Calculated properties

| Compound | Symmetry | Case | Method | Remark | Result |
|---|---|---|---|---|---|
| cesium silver carbide (CsAgC2) | P4/mmm | - | PBEsol | - | G_Hill 12.28 GPa; Hill-averaged Young's modulus 31.98 GPa; elastic tensor component C11 22.85 GPa; elastic tensor component C12 13.67 GPa; elastic tensor component C13 0.75 GPa |
| NaGeP | P63mc | - | PBEsol | - | static dielectric constant ε_0 15.3 |
| CdHg3Te4 | I-42m | at 1 GPa | LDA | without LO-TO splitting | maximum zone-center phonon frequency (no LO-TO splitting) 165 1/cm |
| aluminum indium nitride (AlIn5N6) | R3 | - | PET-OMAD-S (machine-learned potential) | - | cell volume per atom 14.5 Å^3/atom |
| MgBeGe2As3P | P1 | - | PBEsol | - | hole conductivity effective mass (directional harmonic mean) 0.195 m_e; G_Hill 36.42 GPa; Hill-averaged Young's modulus 92.68 GPa; highest zone-center phonon frequency of the computed cell 516.6 1/cm; excess enthalpy over a mechanical mixture of I-4 MgBeGe2P4 and I-4 MgBeGe2As4 1.697 meV/atom; polycrystalline Poisson's ratio ν (Hill average) 0.272 |
| gold tin arsenide (AuSnAs) | P3m1 | - | SevenNet-l3i5 (machine-learned potential) | - | cell volume per atom 23.1 Å^3/atom |
| Al4NP2As | Pmm2 | - | HISS+SOC | - | computed energy band gap 1.87 eV |
| intermetallic CaLa2Ru | R-3m | - | HSE06 | - | cell volume per atom 36.2 Å^3/atom |
| Cs3AuC4N4 | R3c | - | evGW@r2SCAN | - | computed smallest valence-to-conduction band gap at the same k-point 7.051 eV |
| Mo3Ir | Pm-3n | - | BEEF-vdW | - | heat of formation -0.09 eV per atom |
| cesium gold hydride (Cs2AuH5) | I4mm | - | PBEsol | without LO-TO splitting | maximum zone-center phonon frequency (no LO-TO splitting) 2038 1/cm |
| Cd2MgSeTe2 | Imm2 | - | PBEsol | doubtful | relative permittivity ε_r (electronic contribution, averaged over directions) 7.369; directionally averaged lattice thermal conductivity κ_L at 300 K 3.865 W/m·K; average κ_L at 300 K (isotopically pure) 3.934 W/m·K; n_∞ (orientational average) 2.715 |
| tantalum vanadium carbide (TaVC2) | Pmmn | - | PBEsol | - | computed energy band gap 0.00 eV |
| ErSeF | P4/nmm | - | HSE12s | - | computed energy band gap 0.00 eV |
| WPt5 | R32 | - | r2SCAN | doubtful | ρλ product along [001] 13.59 10⁻¹⁶ Ω m² |
| CdTi | P-6m2 | on the lattice of MgTi | r2SCAN+rVV10 | - | average DOS within approximately ±0.2 eV of the Fermi level 0.694 states/eV per atom |
| HfZrCN | I41md | - | mBEEF | - | average DOS within approximately ±0.2 eV of the Fermi level 0.216 states/eV per atom |
| Ga2Al2PSb3 | Cm | - | PET-OMat-S (machine-learned potential) | - | Debye characteristic temperature from elastic data 289.5 K |
| chalcopyrite zinc silicon diarsenide | I-42d | at 2 GPa | PBEsol | - | cell volume per atom 20.8 Å^3/atom |
| intermetallic HfOsIrAl | F-43m | - | PBEsol | doubtful: the gap is so narrow that the bands may be inverted | hole conductivity effective mass (directional harmonic mean) 0.101 m_e |
| francium zinc iodide (FrZnI3) | P63/mmc | - | r2SCAN | - | effective mass of electrons 0.75 m_e |
| sodium hafnium nitride (NaHf2N3) | P-3m1 | +1% biaxial strain in the (0001) plane, other dimensions held | HSE06 | - | lowest optical-branch frequency at the BZ center (negative for an imaginary mode) 67.71 1/cm |
| Ga3BP4 | R3m | - | r2SCAN | - | computed smallest valence-to-conduction band gap at the same k-point 1.015 eV |
| calcium palladium platinum germanide (CaPdPtGe2) | I-4m2 | - | HSE12s+SOC | - | computed energy band gap 0.00 eV |